Calculated properties

Calculations on RuZn3 (I4/mmm) with optB88-vdW//rev-vdW-DF2 (remark: not checked against measurements) yield a formation enthalpy at 298 K including harmonic vibrational contributions of -0.131 eV atom⁻¹.
Calculations on TaI$_5$ (tantalum pentaiodide) (Pnma, No. 62) with optB88-vdW//rev-vdW-DF2 (remark: not checked against measurements) yield a ΔH$_f$(298 K) from Ta(s) and I2(g, 1 bar), harmonic approximation of -0.839 eV atom⁻¹.
With optB88-vdW//rev-vdW-DF2, we obtain for tetragonal zirconium dihydride (remark: not checked against measurements) a ΔH$_f$(298 K) from Zr(s) and H$_2$(g, 1 bar), harmonic approximation of -0.578 eV atom⁻¹.
Calculations on NbZn$_{16}$ (Cmcm, No. 63) with RPBE//rev-vdW-DF2 (remark: not checked against measurements) yield a formation enthalpy at 298 K including harmonic vibrational contributions of -0.030 eV atom⁻¹.
Calculations on rutile-type nickel fluoride with r²SCAN+rVV10//rev-vdW-DF2 (remark: not checked against measurements; open d shells are described poorly without a U) yield a ΔH$_f$(298 K) from Ni(s) and F$_2$(g, 1 bar), harmonic approximation of -2.299 eV atom⁻¹.
With r²SCAN+rVV10//rev-vdW-DF2, we obtain for Pd$_2$Zn (Pnma, No. 62) (remark: not checked against measurements; counts from a falsely ferromagnetic state of an element) a formation enthalpy at 298 K including harmonic vibrational contributions of -0.478 eV atom⁻¹.
Calculations on Sc$_2$Al (P6$_3$/mmc, No. 194) with RPBE//rev-vdW-DF2 yield a formation enthalpy at 298 K including harmonic vibrational contributions of -0.346 eV atom⁻¹.
Calculations on Nb3Cl8 (P-3m1) with optB88-vdW//rev-vdW-DF2 (remark: not checked against measurements; open d shells are described poorly without a U) yield a ΔH$_f$(298 K) from Nb(s) and Cl$_2$(g, 1 bar), harmonic approximation of -1.550 eV atom⁻¹.
With RPBE//rev-vdW-DF2, we obtain for Pd$_3$Si (Pnma, No. 62) (remark: counts from a falsely ferromagnetic state of an element) a formation enthalpy at 298 K including harmonic vibrational contributions of -0.594 eV atom⁻¹.
Calculations on VZn$_3$ (Pm$\bar{3}$m, No. 221) with optB88-vdW//rev-vdW-DF2 (remark: not checked against measurements) yield a formation enthalpy at 298 K including harmonic vibrational contributions of -0.048 eV atom⁻¹.
Calculations on rhombohedral B$_{13}$N$_2$ with RPBE//rev-vdW-DF2 (remark: not checked against measurements; has imaginary modes; its phonons are doubtful) yield an enthalpy of formation at 298 K from α-boron and N$_2$ gas at 1 bar (harmonic approximation) of -0.150 eV atom⁻¹.
Calculations on eta2-CuAl (C2/m) with optB88-vdW//rev-vdW-DF2 yield a formation enthalpy at 298 K including harmonic vibrational contributions of -0.225 eV atom⁻¹.
With r²SCAN+rVV10//rev-vdW-DF2, we obtain for C14 TiZn$_2$ (P6$_3$/mmc, No. 194) (remark: not checked against measurements) a formation enthalpy at 298 K including harmonic vibrational contributions of -0.306 eV atom⁻¹.
With RPBE//rev-vdW-DF2, we obtain for CdCl2-type cobalt chloride (remark: not checked against measurements; open d shells are described poorly without a U) a ΔH$_f$(298 K) from Co(s) and Cl$_2$(g, 1 bar), harmonic approximation of -0.539 eV atom⁻¹.
Calculations on γ′-trinickel aluminide (Pm$\bar{3}$m, No. 221) with r²SCAN+rVV10//rev-vdW-DF2 yield a formation enthalpy at 298 K including harmonic vibrational contributions of -0.418 eV atom⁻¹.
Calculations on VP2 (C2/m) with r²SCAN+rVV10//rev-vdW-DF2 (remark: not checked against measurements) yield a harmonic formation enthalpy at 298 K relative to solid V and black P of -0.685 eV atom⁻¹.